Simulation summary

1. tungsten silicide (WSi$_2$) [No. 139], interstitial Rh (Rh$_{i}$) diffusion: r²SCAN (remark: not checked against measurements; may not be converged with the cell's size) formation energy of the highest transition state for Rh migration, referenced to bulk Rh 7.41 eV